First-principles data

amorphous InGaZnO4 with a surface OH density of 6.9 nm⁻², band of the O-H stretch of weakly hydrogen-bonded OH bonded to two Zn (the higher in wavenumber of 2 such; one mode per cell) at the reacting site before the step O-MoO2Cl* + H2O → O-MoO2(OH)* + HCl (earlier: MoO2Cl2 binds at O-H and loses Cl as HCl), 1.2 nm² per periodic cell; r2SCAN+rVV10 (remark: not checked against measurements; one small patch, and a learned potential made the glass); IR band intensity per simulation cell (electric field along the surface normal) 39 km/mol
Ge(100)-(2×1) with the dangling bond of each dimer atom saturated by H, band of the bend of GeH bonded to three Ge (2 modes per cell) at the reacting site before the step Ge-H* + Hf(NEtMe)4 → Ge-NEtMe* + HfH(NEtMe)3, 1.3 nm² per periodic cell; rev-vdW-DF2 (remark: not checked against measurements); IR band intensity per simulation cell (electric field along the surface normal) 0.3 km/mol
α-cristobalite SiO2(101) with 4.9 single silanols per nm², band of the rock of CH3 bonded to Si (mixed with the antisymmetric Si-C stretch of CH3 bonded to Si; the 3rd highest in wavenumber of 3 such; 2 modes per cell) at the reacting site before the step O-SiMe3* + AlMe2(OiPr) → O-AlMe(OiPr)* + SiMe4 (earlier: SiMe3(NMe2) binds at O-H and loses NMe2 as HNMe2), 1.6 nm² cell; r2SCAN+rVV10 (remark: not checked against measurements); IR band intensity per simulation cell (electric field along the surface normal) 0.5 km/mol
Si(110) surface with all other sites capped by H, band of the wag of SiH2 bonded to Ge and Si (one mode per cell) at the reacting site after the step Si2H6(g) → Si2H5* + H* (at two bonded surface atoms (bare Si and bare Ge)), 1.3 nm² per periodic cell; r2SCAN+rVV10 (remark: not checked against measurements; the product may have lower forms); IR band intensity per simulation cell (electric field along the surface normal) 72 km/mol
bare Ru(0001), band of the antisymmetric Ru-O stretch of O bonded to three Ru (3 modes per cell) at the reacting site after the step RuO4 → RuO3* + O*, 1.0 nm² cell; r2SCAN+rVV10 (remark: not checked against measurements; the product may have lower forms); IR band intensity per simulation cell (electric field along the surface normal) 0.5 km/mol
(0001) surface of β-Si3N4 bearing 6.0 NH2 and 6.0 NH per square nanometer, band of the Si-N stretch of NH2 bonded to Si (mixed with the motion of the slab's own bonds; 6 modes per cell) at the reacting site after the step N-H* + MoF6 → N-MoF5* + HF, 1.5 nm² per periodic cell; PBEsol (remark: not checked against measurements; other bonds also changed, which the equation doesn't show; the product may have lower forms); IR band intensity per simulation cell (electric field along the surface normal) 60 km/mol
pristine Ir(111) slab, band of the skeletal bend at Si bonded to three F and Ir (mixed with the Ir-Si stretch of Si bonded to three F and Ir; the higher in wavenumber of 2 such; one mode per cell) at the reacting site before the step F* + SiF3* → SiF4 (earlier: SiF4 dissociates at its bond to F), 1.0 nm² per periodic cell; PBEsol (remark: not checked against measurements); IR band intensity per simulation cell (electric field along the surface normal) 52 km/mol
amorphous HfO2 with a surface OH density of 6.7 nm⁻², band of the Hf-O stretch of O bonded to Hf and Mo (the lower in wavenumber of 2 such; one mode per cell) at the reacting site after the step O-H* + MoO2Cl2 → O-MoO2Cl* + HCl, 1.2 nm² per periodic cell; PBEsol (remark: not checked against measurements; one small patch, and a learned potential made the glass; the product may have lower forms; rough, from few k-points); in-plane IR intensity per cell (x + y) 6.1 km/mol
pristine W(110) slab, band of the bend of NH bonded to C and two W (mixed with the bend of CH bonded to two C and W; the higher in wavenumber of 2 such; 2 modes per cell) at the reacting site after the step aniline → NHPh* + H* (aniline dissociates at a bond to H), 1.1 nm² per periodic cell; rev-vdW-DF2 (remark: not checked against measurements; the product may have lower forms); IR band intensity per simulation cell (electric field along the surface normal) 3.0 km/mol
hydroxylated α-Al2O3(0001), with 15.3 bridging OH per nm², band of the O-H stretch of hydrogen-bonded OH bonded to two Al (2 modes per cell) at the reacting site before the step O-H* + HfBr4 → O-HfBr3* + HBr, 1.4 nm² cell; PBEsol (remark: not checked against measurements; rough, from few k-points); in-plane IR intensity per cell (x + y) 1400 km/mol
pristine Ag(111) slab, band of the antisymmetric deformation of CH3 bonded to N (mixed with the antisymmetric deformation of CH3 bonded to Si; the lower in wavenumber of 2 such; 2 modes per cell) at the reacting site after the step SiMe3(NMe2) → SiMe3* + NMe2*, 1.2 nm² per periodic cell; PBEsol (remark: not checked against measurements; the product may have lower forms); IR band intensity per simulation cell (electric field along the surface normal) 0.5 km/mol
pristine Al(111) slab, band of the skeletal bend at C bonded to O and Ru (mixed with the skeletal bend at Ru bonded to three Al and six C; symmetric Ru-C stretch of C bonded to O and Ru; the 2nd highest in wavenumber of 3 such; 2 modes per cell) at the reacting site after the step Ru(dmbd)(CO)3 → Ru(dmbd)(CO)2* + CO* (dmbd = 2,3-dimethylbutadiene), 1.1 nm² per periodic cell; r2SCAN+rVV10 (remark: not checked against measurements; the product may have lower forms); IR band intensity per simulation cell (electric field along the surface normal) 14 km/mol